First-principles data

- monoclinic VCaP4O12 (C2/c): r²SCAN+U phonon free energy at 50 K 97 meV atom⁻¹, phonon free energy at 100 K 95 meV atom⁻¹, phonon free energy at 200 K 88 meV atom⁻¹, phonon free energy at 298 K 74 meV atom⁻¹, phonon free energy at 600 K 2 meV atom⁻¹, phonon free energy at 1000 K -144 meV atom⁻¹
- orthorhombic lithium orthogermanate (Cmcm): r2SCAN phonon free energy at 50 K 80 meV atom⁻¹, phonon free energy at 100 K 79 meV atom⁻¹, phonon free energy at 200 K 74 meV atom⁻¹, phonon free energy at 298 K 63 meV atom⁻¹, phonon free energy at 600 K -5 meV atom⁻¹, phonon free energy at 1000 K -149 meV atom⁻¹
- BaSrAgBi (F-43m): r²SCAN+rVV10 phonon free energy at 50 K 10 meV atom⁻¹, phonon free energy at 100 K -1 meV atom⁻¹, phonon free energy at 200 K -39 meV atom⁻¹, phonon free energy at 298 K -89 meV atom⁻¹, phonon free energy at 600 K -288 meV atom⁻¹, phonon free energy at 1000 K -613 meV atom⁻¹
- SrVSi2O6 (C2/c): r²SCAN+U phonon free energy at 50 K 85 meV atom⁻¹, phonon free energy at 100 K 84 meV atom⁻¹, phonon free energy at 200 K 77 meV atom⁻¹, phonon free energy at 298 K 64 meV atom⁻¹, phonon free energy at 600 K -9 meV atom⁻¹, phonon free energy at 1000 K -159 meV atom⁻¹
- monoclinic HgS2O7 (P21/c): r2SCAN phonon free energy at 50 K 90 meV atom⁻¹, phonon free energy at 100 K 87 meV atom⁻¹, phonon free energy at 200 K 74 meV atom⁻¹, phonon free energy at 298 K 55 meV atom⁻¹, phonon free energy at 600 K -35 meV atom⁻¹, phonon free energy at 1000 K -206 meV atom⁻¹
- 211 MAX phase AlTa2C: r2SCAN phonon free energy at 50 K 57 meV atom⁻¹, phonon free energy at 100 K 55 meV atom⁻¹, phonon free energy at 200 K 43 meV atom⁻¹, phonon free energy at 298 K 22 meV atom⁻¹, phonon free energy at 600 K -78 meV atom⁻¹, phonon free energy at 1000 K -267 meV atom⁻¹
- triclinic barium hexatitanate (P-1): r2SCAN phonon free energy at 50 K 70 meV atom⁻¹, phonon free energy at 100 K 69 meV atom⁻¹, phonon free energy at 200 K 61 meV atom⁻¹, phonon free energy at 298 K 46 meV atom⁻¹, phonon free energy at 600 K -34 meV atom⁻¹, phonon free energy at 1000 K -196 meV atom⁻¹
- monoclinic hafnium tetrachloride (P2/c): r²SCAN+rVV10 phonon free energy at 50 K 31 meV atom⁻¹, phonon free energy at 100 K 26 meV atom⁻¹, phonon free energy at 200 K 3 meV atom⁻¹, phonon free energy at 298 K -29 meV atom⁻¹, phonon free energy at 600 K -172 meV atom⁻¹, phonon free energy at 1000 K -421 meV atom⁻¹
- BiNiSbO6 (P42nm): r²SCAN+U phonon free energy at 50 K 68 meV atom⁻¹, phonon free energy at 100 K 66 meV atom⁻¹, phonon free energy at 200 K 58 meV atom⁻¹, phonon free energy at 298 K 42 meV atom⁻¹, phonon free energy at 600 K -42 meV atom⁻¹, phonon free energy at 1000 K -209 meV atom⁻¹
- Li4GeS4 (Pnma): r2SCAN phonon free energy at 50 K 47 meV atom⁻¹, phonon free energy at 100 K 45 meV atom⁻¹, phonon free energy at 200 K 32 meV atom⁻¹, phonon free energy at 298 K 11 meV atom⁻¹, phonon free energy at 600 K -96 meV atom⁻¹, phonon free energy at 1000 K -295 meV atom⁻¹
- DyMnO3 (Pnma): r²SCAN+U phonon free energy at 50 K 62 meV atom⁻¹, phonon free energy at 100 K 61 meV atom⁻¹, phonon free energy at 200 K 52 meV atom⁻¹, phonon free energy at 298 K 35 meV atom⁻¹, phonon free energy at 600 K -53 meV atom⁻¹, phonon free energy at 1000 K -227 meV atom⁻¹
- orthorhombic phosphorus pentabromide (Pbcm): r²SCAN+rVV10 phonon free energy at 50 K 26 meV atom⁻¹, phonon free energy at 100 K 18 meV atom⁻¹, phonon free energy at 200 K -11 meV atom⁻¹, phonon free energy at 298 K -51 meV atom⁻¹, phonon free energy at 600 K -215 meV atom⁻¹, phonon free energy at 1000 K -492 meV atom⁻¹
- cubic MnZn3Te4 (P-43m): r²SCAN+rVV10 phonon free energy at 50 K 22 meV atom⁻¹, phonon free energy at 100 K 16 meV atom⁻¹, phonon free energy at 200 K -10 meV atom⁻¹, phonon free energy at 298 K -47 meV atom⁻¹, phonon free energy at 600 K -205 meV atom⁻¹, phonon free energy at 1000 K -475 meV atom⁻¹
- tetragonal In2CuAgSe4 (I-42m): r²SCAN+rVV10 phonon free energy at 50 K 23 meV atom⁻¹, phonon free energy at 100 K 16 meV atom⁻¹, phonon free energy at 200 K -11 meV atom⁻¹, phonon free energy at 298 K -49 meV atom⁻¹, phonon free energy at 600 K -209 meV atom⁻¹, phonon free energy at 1000 K -481 meV atom⁻¹
- tetragonal V2Ni2SrO8 (I41cd): r²SCAN+U phonon free energy at 50 K 70 meV atom⁻¹, phonon free energy at 100 K 69 meV atom⁻¹, phonon free energy at 200 K 59 meV atom⁻¹, phonon free energy at 298 K 43 meV atom⁻¹, phonon free energy at 600 K -43 meV atom⁻¹, phonon free energy at 1000 K -212 meV atom⁻¹
- zircon-type ScAsO4 (I41/amd): r2SCAN phonon free energy at 50 K 77 meV atom⁻¹, phonon free energy at 100 K 76 meV atom⁻¹, phonon free energy at 200 K 68 meV atom⁻¹, phonon free energy at 298 K 54 meV atom⁻¹, phonon free energy at 600 K -24 meV atom⁻¹, phonon free energy at 1000 K -181 meV atom⁻¹
- monoclinic Be2Sr3O5 (P21/c): r2SCAN phonon free energy at 50 K 71 meV atom⁻¹, phonon free energy at 100 K 69 meV atom⁻¹, phonon free energy at 200 K 58 meV atom⁻¹, phonon free energy at 298 K 40 meV atom⁻¹, phonon free energy at 600 K -52 meV atom⁻¹, phonon free energy at 1000 K -227 meV atom⁻¹
- orthorhombic InTi3N (Cmcm): r2SCAN phonon free energy at 50 K 51 meV atom⁻¹, phonon free energy at 100 K 49 meV atom⁻¹, phonon free energy at 200 K 38 meV atom⁻¹, phonon free energy at 298 K 17 meV atom⁻¹, phonon free energy at 600 K -84 meV atom⁻¹, phonon free energy at 1000 K -276 meV atom⁻¹
- Ca2Al2Se5 (P-3m1): r²SCAN+rVV10 phonon free energy at 50 K 34 meV atom⁻¹, phonon free energy at 100 K 30 meV atom⁻¹, phonon free energy at 200 K 11 meV atom⁻¹, phonon free energy at 298 K -18 meV atom⁻¹, phonon free energy at 600 K -149 meV atom⁻¹, phonon free energy at 1000 K -382 meV atom⁻¹
- monoclinic Al2Mg2CaN4 (Cm): r2SCAN phonon free energy at 50 K 80 meV atom⁻¹, phonon free energy at 100 K 79 meV atom⁻¹, phonon free energy at 200 K 74 meV atom⁻¹, phonon free energy at 298 K 62 meV atom⁻¹, phonon free energy at 600 K -7 meV atom⁻¹, phonon free energy at 1000 K -152 meV atom⁻¹
- orthorhombic Rb2Te2 (Pbam): r²SCAN+rVV10 phonon free energy at 50 K 12 meV atom⁻¹, phonon free energy at 100 K 1 meV atom⁻¹, phonon free energy at 200 K -36 meV atom⁻¹, phonon free energy at 298 K -84 meV atom⁻¹, phonon free energy at 600 K -279 meV atom⁻¹, phonon free energy at 1000 K -597 meV atom⁻¹
- monoclinic Ba3B2S6 (C2/c): r²SCAN+rVV10 phonon free energy at 50 K 48 meV atom⁻¹, phonon free energy at 100 K 44 meV atom⁻¹, phonon free energy at 200 K 27 meV atom⁻¹, phonon free energy at 298 K 0.0 meV atom⁻¹, phonon free energy at 600 K -122 meV atom⁻¹, phonon free energy at 1000 K -341 meV atom⁻¹
- orthorhombic PtRb2S2 (Immm): r²SCAN+rVV10 phonon free energy at 50 K 28 meV atom⁻¹, phonon free energy at 100 K 22 meV atom⁻¹, phonon free energy at 200 K -1 meV atom⁻¹, phonon free energy at 298 K -36 meV atom⁻¹, phonon free energy at 600 K -184 meV atom⁻¹, phonon free energy at 1000 K -441 meV atom⁻¹
- K3Au3As2 (R-3m): r²SCAN+rVV10 phonon free energy at 50 K 18 meV atom⁻¹, phonon free energy at 100 K 9 meV atom⁻¹, phonon free energy at 200 K -22 meV atom⁻¹, phonon free energy at 298 K -65 meV atom⁻¹, phonon free energy at 600 K -240 meV atom⁻¹, phonon free energy at 1000 K -533 meV atom⁻¹
- monoclinic BeYKF6 (P21/m): r2SCAN phonon free energy at 50 K 58 meV atom⁻¹, phonon free energy at 100 K 55 meV atom⁻¹, phonon free energy at 200 K 43 meV atom⁻¹, phonon free energy at 298 K 23 meV atom⁻¹, phonon free energy at 600 K -78 meV atom⁻¹, phonon free energy at 1000 K -268 meV atom⁻¹
- rhombohedral Ta3SbP6O24 (R3): r2SCAN phonon free energy at 50 K 91 meV atom⁻¹, phonon free energy at 100 K 90 meV atom⁻¹, phonon free energy at 200 K 81 meV atom⁻¹, phonon free energy at 298 K 66 meV atom⁻¹, phonon free energy at 600 K -11 meV atom⁻¹, phonon free energy at 1000 K -164 meV atom⁻¹
- CsErZnTe3 (Cmcm): r²SCAN+rVV10 phonon free energy at 50 K 16 meV atom⁻¹, phonon free energy at 100 K 8 meV atom⁻¹, phonon free energy at 200 K -24 meV atom⁻¹, phonon free energy at 298 K -68 meV atom⁻¹, phonon free energy at 600 K -246 meV atom⁻¹, phonon free energy at 1000 K -543 meV atom⁻¹
- monoclinic Al3AsTe3 (Cm): r²SCAN+rVV10 phonon free energy at 50 K 34 meV atom⁻¹, phonon free energy at 100 K 29 meV atom⁻¹, phonon free energy at 200 K 9 meV atom⁻¹, phonon free energy at 298 K -22 meV atom⁻¹, phonon free energy at 600 K -158 meV atom⁻¹, phonon free energy at 1000 K -397 meV atom⁻¹
- orthorhombic Bi2Ir2NbSc (Pmn21): r2SCAN phonon free energy at 50 K 27 meV atom⁻¹, phonon free energy at 100 K 22 meV atom⁻¹, phonon free energy at 200 K 1 meV atom⁻¹, phonon free energy at 298 K -31 meV atom⁻¹, phonon free energy at 600 K -174 meV atom⁻¹, phonon free energy at 1000 K -424 meV atom⁻¹
- monoclinic Ti7Ga2O6 (C2/m): r2SCAN phonon free energy at 50 K 60 meV atom⁻¹, phonon free energy at 100 K 59 meV atom⁻¹, phonon free energy at 200 K 51 meV atom⁻¹, phonon free energy at 298 K 35 meV atom⁻¹, phonon free energy at 600 K -51 meV atom⁻¹, phonon free energy at 1000 K -223 meV atom⁻¹
- monoclinic SnAl4S7 (Pc): r2SCAN phonon free energy at 50 K 49 meV atom⁻¹, phonon free energy at 100 K 46 meV atom⁻¹, phonon free energy at 200 K 32 meV atom⁻¹, phonon free energy at 298 K 9 meV atom⁻¹, phonon free energy at 600 K -100 meV atom⁻¹, phonon free energy at 1000 K -302 meV atom⁻¹
- Rb3ZnH5 (I4/mcm): r2SCAN phonon free energy at 50 K 89 meV atom⁻¹, phonon free energy at 100 K 85 meV atom⁻¹, phonon free energy at 200 K 67 meV atom⁻¹, phonon free energy at 298 K 43 meV atom⁻¹, phonon free energy at 600 K -63 meV atom⁻¹, phonon free energy at 1000 K -253 meV atom⁻¹